r2SCAN run on β-Si3N4, B_Si-V_N complex, charge state 0, at the N site with 3 Si neighbors at 1.73 Å (remark: such values missed their lab check) finished: nitrogen 1s initial-state chemical shift in binding energy, referenced to the perfect lattice and averaged over the 2 atoms in the lower-valued of 2 distinct sets lying 1.9 Å from the centre of the defect = 0.15 eV, N 1s BE shift vs. defect-free bulk in the initial-state approximation (single atom 1.9 Å from the defect centre, higher-valued of 2 environments at this distance) = 0.31 eV, initial-state chemical shift of the nitrogen 1s binding energy for one atom 2.8 Å from the centre of the defect, referenced to the perfect lattice = 0.13 eV, ΔEB(N 1s) relative to the perfect crystal (initial state, mean of 2 atoms 3.0 Å from the defect centre) = 0.13 eV, ΔEB(N 1s) relative to the perfect crystal (initial state, mean of 2 atoms 3.1 Å from the defect centre) = 0.05 eV, ΔEB(N 1s) relative to the perfect crystal (initial state, mean of 2 atoms 3.7 Å from the defect centre) = -0.04 eV